Computed values

HSE06 gives Cd3ZnSe4 (P-43m) a calculated least direct gap of 1.70 eV.

HSE06 predicts that Sn2CdI6 (#148) has a calculated least direct gap of 2.91 eV.